First-principles data

monoclinic W<sub>2</sub>CoRuCu<sub>3</sub>Ni (C2/m, monoclinic) | GAM | magnetic moment per atom 0.27 μB/atom
monoclinic ordered Ba<sub>0.25</sub>Sr<sub>0.5</sub>Ca<sub>0.25</sub>Se (P2/m, monoclinic), Sb<sub>Se</sub> (next to 2 Ba, 1 Ca and 3 Sr), site fraction 1/16 | DFT (r2SCAN) | total magnetization of the cell 1 Bohr magnetons | max. atomic spin moment m<sub>s</sub> 0.520 Bohr magnetons
YAg<sub>2</sub>In, (110)-oriented film, about 10 Å thick, with cadmium in place of the outermost silver | hybrid DFT (HSE06) | density of states N(E) averaged over approximately E<sub>F</sub> ± 0.2 eV 0.316 states/eV per atom
tetragonal Hf<sub>12</sub>ZrAl<sub>3</sub> (P4/mmm, tetragonal) | DFT (r2SCAN) | lattice parameter a 4.364 angstrom | unit cell dimension c 17.50 angstrom
hexagonal Ta<sub>3</sub>S<sub>4</sub>(0001) surface (P6<sub>3</sub>/m, hexagonal), 8.3-Å-thick slab | N12 (remark: doubtful: it includes the strain energy of another functional's geometry) | surface energy per unit area 1.07 J/m^2
tetragonal LaAg<sub>2</sub>Sn<sub>2</sub> (I4/mmm, tetragonal) | r²SCAN+SOC | formation enthalpy -0.48 eV per atom
monoclinic Ir<sub>3</sub>Zn<sub>7</sub>(100) surface (C2/m, monoclinic), 6.7-Å-thick slab | DFT-LDA | calculated band gap E<sub>g</sub> 0.00 eV
cubic ScRhCu<sub>4</sub> (F-43m, cubic), Lu<sub>Sc</sub>, site fraction 1/4 | DFT (PBEsol) | density of states N(E) averaged over approximately E<sub>F</sub> ± 0.4 eV 0.611 states/eV per atom
triclinic ordered In<sub>0.25</sub>Al<sub>0.75</sub>P<sub>0.75</sub>As<sub>0.25</sub> (P1, triclinic), Ga<sub>Al</sub> (site 2 of 3), site fraction 1/12 | BEEF-vdW | calculated largest eigenvalue gap in the neighborhood of the Fermi level 1.687 eV | calculated ε(lowest unoccupied) − ε(highest occupied) 1.687 eV
cubic IrRhZnAl (F-43m, cubic), Ni<sub>Rh</sub>, site fraction 1/8 | r²SCAN+rVV10 | density of states N(E) averaged over approximately E<sub>F</sub> ± 0.4 eV 0.259 states/eV per atom
ordered Ga<sub>0.5</sub>Al<sub>0.5</sub>N, (010)-oriented film, ~8 Å thick | DFT (r2SCAN) | ionization potential 4.86 eV
Al4GaInSb6 (P1, #1), neutral aluminum vacancy defect (site 4 of 4), 24-atom cell, from the pure elements | DFT-LDA (remark: doubtful: it includes the strain energy of another functional's geometry) | E<sub>form</sub> 2.62 eV
PtAuAg2 (Pmm2), (110) surface, 9.2 Å film | hybrid DFT (HSE06) (remark: doubtful: it includes the strain energy of another functional's geometry) | surface energy per unit area 0.94 J/m^2
monoclinic ordered Sr<sub>0.5</sub>Ca<sub>2.5</sub>Ga<sub>2</sub>P<sub>4</sub> (C2, monoclinic) | hybrid DFT (HSE06) | D<sub>calc</sub> 3.291 g/cm³ | average nearest-neighbor distance 2.543 angstrom | lattice parameter a 12.77 angstrom | cell parameter along the b axis 9.884 angstrom | unit cell dimension c 6.515 angstrom | conventional unit cell angle β 90.92 deg
tetragonal ordered Ga<sub>0.75</sub>Al<sub>0.25</sub>P (I-42m, tetragonal), In<sub>Ga</sub> (site 2 of 2), site fraction 1/15 | hybrid DFT (HSE06) | calculated largest eigenvalue gap in the neighborhood of the Fermi level 2.299 eV | calculated ε(lowest unoccupied) − ε(highest occupied) 2.299 eV
tetragonal CdSe(001) surface (P4<sub>2</sub>/mnm, tetragonal), 8.6-Å-thick slab | GLLB-SC | calculated band gap E<sub>g</sub> 2.88 eV; vs expt.: bulk CdSe (P63mc): band gap 1.74 eV (300 K)